Computed values

Mg2VO4 [No. 141] was studied in r²SCAN+U, where its density equals 3.76 g/cm³ and its energy above competing phases equals 43 meV/atom. Experiment gives Mg2VO4 (spinel, Fd-3m) a density of 3.66 g/cm³ (X-ray density).
Within r²SCAN with independent particles and HSE06's gap, K2Ag2US4 [No. 12] is found to have a spread of the onset of absorption between polarisations of 0.18 eV, an electronic permittivity by independent particles of 4.96, a limiting solar efficiency of a film 30 nm thick of 1.7 % and an absorption coefficient at 589 nm of 0.00 per μm.
Within r2SCAN meta-GGA, CuGe3Si [P-3m1] is found to have a volume of 19.7 Å³ per atom.
LuCoH3 [No. 63] was studied in Meep, on r²SCAN with the gap of HSE06, where its wire-grid extinction ratio at 365 nm equals 23.9 dB and its wire-grid transmittance at 365 nm equals 65 %.